LaAlBi2 in P6/mmm | r2SCAN+rVV10 | plasma frequency: 2.94 eV | root-mean-square Fermi velocity: 6.20 ×10⁵ m/s | interconnect figure of merit ρλ: 39.2 ×10⁻¹⁶ Ω m² | lowest plasma frequency ωp: 1.95 eV | largest principal plasma frequency: 4.29 eV | best-axis ρλ: 20.1 ×10⁻¹⁶ Ω m²
Sc8RhAg2 in C2/m | r2SCAN | plasma frequency: 1.48 eV | root-mean-square Fermi velocity: 1.97 ×10⁵ m/s | interconnect figure of merit ρλ: 47.3 ×10⁻¹⁶ Ω m² | lowest plasma frequency ωp: 1.39 eV | largest principal plasma frequency: 1.53 eV | best-axis ρλ: 42.0 ×10⁻¹⁶ Ω m²
Mg7Ga2 in P-31m | r2SCAN | plasma frequency: 6.05 eV | root-mean-square Fermi velocity: 9.03 ×10⁵ m/s | interconnect figure of merit ρλ: 13.0 ×10⁻¹⁶ Ω m² | lowest plasma frequency ωp: 5.69 eV | largest principal plasma frequency: 6.23 eV | best-axis ρλ: 12.4 ×10⁻¹⁶ Ω m²
ErZn12 in I4/mmm | r2SCAN | plasma frequency: 5.94 eV | root-mean-square Fermi velocity: 10.9 ×10⁵ m/s | interconnect figure of merit ρλ: 15.8 ×10⁻¹⁶ Ω m² | lowest plasma frequency ωp: 5.21 eV | largest principal plasma frequency: 7.19 eV | best-axis ρλ: 11.1 ×10⁻¹⁶ Ω m²
MnIr2Ga4 in R-3m | r2SCAN | plasma frequency: 5.25 eV | root-mean-square Fermi velocity: 7.97 ×10⁵ m/s | interconnect figure of merit ρλ: 14.6 ×10⁻¹⁶ Ω m² | lowest plasma frequency ωp: 3.09 eV | largest principal plasma frequency: 6.05 eV | best-axis ρλ: 11.2 ×10⁻¹⁶ Ω m²
Ti3CuC in Cmcm | r2SCAN | plasma frequency: 2.65 eV | root-mean-square Fermi velocity: 2.55 ×10⁵ m/s | interconnect figure of merit ρλ: 18.4 ×10⁻¹⁶ Ω m² | lowest plasma frequency ωp: 2.14 eV | largest principal plasma frequency: 3.15 eV | best-axis ρλ: 13.9 ×10⁻¹⁶ Ω m²
Sr4RhI3 in P2/c | r2SCAN+rVV10 | plasma frequency: 1.01 eV | root-mean-square Fermi velocity: 2.10 ×10⁵ m/s | interconnect figure of merit ρλ: 110 ×10⁻¹⁶ Ω m² | lowest plasma frequency ωp: 0.89 eV | largest principal plasma frequency: 1.21 eV | best-axis ρλ: 87.5 ×10⁻¹⁶ Ω m²
PdZrTe2 in P21/c | r2SCAN+rVV10 | plasma frequency: 0.59 eV | root-mean-square Fermi velocity: 1.79 ×10⁵ m/s | interconnect figure of merit ρλ: 270 ×10⁻¹⁶ Ω m² | lowest plasma frequency ωp: 0.57 eV | largest principal plasma frequency: 0.62 eV | best-axis ρλ: 247 ×10⁻¹⁶ Ω m²
Ca2Ga2Si in C2/m | r2SCAN | plasma frequency: 2.96 eV | root-mean-square Fermi velocity: 5.93 ×10⁵ m/s | interconnect figure of merit ρλ: 34.5 ×10⁻¹⁶ Ω m² | lowest plasma frequency ωp: 1.30 eV | largest principal plasma frequency: 4.45 eV | best-axis ρλ: 16.1 ×10⁻¹⁶ Ω m²
RhRuTe4 in P2_1/c | r2SCAN | plasma frequency: 2.59 eV | root-mean-square Fermi velocity: 3.07 ×10⁵ m/s | interconnect figure of merit ρλ: 24.3 ×10⁻¹⁶ Ω m² | lowest plasma frequency ωp: 2.26 eV | largest principal plasma frequency: 2.75 eV | best-axis ρλ: 22.1 ×10⁻¹⁶ Ω m²
ScMgPdPt in F-43m | r2SCAN | plasma frequency: 6.35 eV | root-mean-square Fermi velocity: 6.73 ×10⁵ m/s | interconnect figure of merit ρλ: 9.02 ×10⁻¹⁶ Ω m²
Ca3Pd2P3 in Cmcm | r2SCAN | plasma frequency: 2.67 eV | root-mean-square Fermi velocity: 4.25 ×10⁵ m/s | interconnect figure of merit ρλ: 32.9 ×10⁻¹⁶ Ω m² | lowest plasma frequency ωp: 1.66 eV | largest principal plasma frequency: 3.84 eV | best-axis ρλ: 17.7 ×10⁻¹⁶ Ω m²
Ru5AuGa6 in Immm | r2SCAN | plasma frequency: 4.33 eV | root-mean-square Fermi velocity: 5.93 ×10⁵ m/s | interconnect figure of merit ρλ: 16.4 ×10⁻¹⁶ Ω m² | lowest plasma frequency ωp: 3.25 eV | largest principal plasma frequency: 5.02 eV | best-axis ρλ: 13.1 ×10⁻¹⁶ Ω m²
Cu2AlSeS2 in Cc | r2SCAN | plasma frequency: 2.43 eV | root-mean-square Fermi velocity: 2.88 ×10⁵ m/s | interconnect figure of merit ρλ: 25.2 ×10⁻¹⁶ Ω m² | lowest plasma frequency ωp: 2.04 eV | largest principal plasma frequency: 2.94 eV | best-axis ρλ: 17.0 ×10⁻¹⁶ Ω m²
Ta2CrB2 in P4/mbm | r2SCAN | plasma frequency: 2.43 eV | root-mean-square Fermi velocity: 2.97 ×10⁵ m/s | interconnect figure of merit ρλ: 29.1 ×10⁻¹⁶ Ω m² | lowest plasma frequency ωp: 2.28 eV | largest principal plasma frequency: 2.70 eV | best-axis ρλ: 22.3 ×10⁻¹⁶ Ω m²
YZn11Si in C2/m | r2SCAN | plasma frequency: 5.12 eV | root-mean-square Fermi velocity: 8.14 ×10⁵ m/s | interconnect figure of merit ρλ: 16.7 ×10⁻¹⁶ Ω m² | lowest plasma frequency ωp: 4.50 eV | largest principal plasma frequency: 5.96 eV | best-axis ρλ: 13.3 ×10⁻¹⁶ Ω m²
CaPt5Ga2 in Immm | r2SCAN | plasma frequency: 4.76 eV | root-mean-square Fermi velocity: 7.04 ×10⁵ m/s | interconnect figure of merit ρλ: 16.1 ×10⁻¹⁶ Ω m² | lowest plasma frequency ωp: 3.54 eV | largest principal plasma frequency: 5.59 eV | best-axis ρλ: 12.2 ×10⁻¹⁶ Ω m²
Sr6Ge2NS in P2_1/c | r2SCAN+rVV10 | plasma frequency: 1.08 eV | root-mean-square Fermi velocity: 1.55 ×10⁵ m/s | interconnect figure of merit ρλ: 69.9 ×10⁻¹⁶ Ω m² | lowest plasma frequency ωp: 0.68 eV | largest principal plasma frequency: 1.28 eV | best-axis ρλ: 50.6 ×10⁻¹⁶ Ω m²
Sc2TaPt9 in P4/mmm | r2SCAN | plasma frequency: 2.89 eV | root-mean-square Fermi velocity: 4.01 ×10⁵ m/s | interconnect figure of merit ρλ: 26.4 ×10⁻¹⁶ Ω m² | lowest plasma frequency ωp: 2.60 eV | largest principal plasma frequency: 3.02 eV | best-axis ρλ: 25.0 ×10⁻¹⁶ Ω m²
filled skutterudite LaOs4P12 | r2SCAN | plasma frequency: 1.71 eV | root-mean-square Fermi velocity: 2.38 ×10⁵ m/s | interconnect figure of merit ρλ: 43.7 ×10⁻¹⁶ Ω m²
Nb4W3 in Cm | r2SCAN | plasma frequency: 6.48 eV | root-mean-square Fermi velocity: 6.03 ×10⁵ m/s | interconnect figure of merit ρλ: 7.82 ×10⁻¹⁶ Ω m² | lowest plasma frequency ωp: 5.63 eV | largest principal plasma frequency: 7.43 eV | best-axis ρλ: 5.91 ×10⁻¹⁶ Ω m²
MnFeSi in P-62m | r2SCAN | plasma frequency: 3.27 eV | root-mean-square Fermi velocity: 3.06 ×10⁵ m/s | interconnect figure of merit ρλ: 18.8 ×10⁻¹⁶ Ω m² | lowest plasma frequency ωp: 2.86 eV | largest principal plasma frequency: 3.96 eV | best-axis ρλ: 11.0 ×10⁻¹⁶ Ω m²
Y2Co5Ga4 in Fmmm | r2SCAN | plasma frequency: 2.77 eV | root-mean-square Fermi velocity: 3.34 ×10⁵ m/s | interconnect figure of merit ρλ: 23.3 ×10⁻¹⁶ Ω m² | lowest plasma frequency ωp: 2.63 eV | largest principal plasma frequency: 3.04 eV | best-axis ρλ: 22.1 ×10⁻¹⁶ Ω m²
LaYCuAg in F-43m | r2SCAN | plasma frequency: 4.54 eV | root-mean-square Fermi velocity: 5.55 ×10⁵ m/s | interconnect figure of merit ρλ: 13.9 ×10⁻¹⁶ Ω m²